First-principles data

1. Zr2SbS (R3m): r2SCAN CIELAB lightness L* 79, color coordinate a* -4, CIE b* 4, metric chroma C*ab 5
2. Ag5In2F12 (C2/m): r2SCAN second-order elastic constant C44 4.7 GPa, second-order elastic constant C55 18.9 GPa, second-order elastic constant C66 9.8 GPa, second-order elastic constant C15 12.8 GPa, second-order elastic constant C25 19.0 GPa, second-order elastic constant C35 25.9 GPa
3. Y2MgAg (Fm-3m): r2SCAN Re(ε) at 633 nm -2.2, absorptive part ε2 of the complex permittivity for 633 nm light 12
4. Ti2Ni5Rh (Pbam): r2SCAN main component Vzz of the EFG tensor at Ti 0.28 ×10²¹ V/m², ηQ(Ti) 0.18, Ti quadrupolar coupling magnitude 1.66 MHz, Ti NQR frequency ν_NQR (highest line) 0.354 MHz, main component Vzz of the EFG tensor at Rh -8.54 ×10²¹ V/m², ηQ(Rh) 0.12
5. V5Ir4Pt (P4/mmm): r2SCAN density of states at the Fermi level with spin-orbit coupling 1.00 per eV per atom, cohesion energy calculated with SO coupling 5.96 eV atom⁻¹
6. Sr2SnBiP (P21/m): r²SCAN+rVV10 5s-projected electron count per Sn site in the occupied bands 1.6, band center ε_5s − E_VBM of occupied Sn states -7.10 eV, 5p-projected electron count per Sn site in the occupied bands 2.8, 6s-projected electron count per Bi site in the occupied bands 1.8, band center ε_6s − E_VBM of occupied Bi states -10.62 eV, 6p-projected electron count per Bi site in the occupied bands 3.9
7. Li4(O2)3 (Cc): HSE06 calculated Eg (one spin channel) 6.11 eV
8. Hf5Ti2In5 (C2/m): r2SCAN 5d-projected electron count per Hf site in the occupied bands 3.1, centre of gravity of the occupied Hf 5d states with respect to the Fermi energy -1.87 eV, 3d-projected electron count per Ti site in the occupied bands 2.9, centre of gravity of the occupied Ti 3d states with respect to the Fermi energy -1.38 eV, 5s-projected electron count per In site in the occupied bands 1.1, centre of gravity of the occupied In 5s states with respect to the Fermi energy -6.27 eV
9. TlV3O6(SeO3)2 (P63): r²SCAN+rVV10 bulk modulus K 46 GPa
10. NaLi2CuBr4 (I-42m): HSE06 calculated Eg (direct) 4.03 eV, calculated band-gap energy (incl. SOC) 4.00 eV
11. Fr2VI5 (Fmm2): HSE06 largest sphere-integrated V moment magnitude 1.95 μ_B
12. Pd3AuGa4 (R3): r2SCAN dNN(Pd–Ga) 2.55 Å, dNN(Au–Ga) 2.62 Å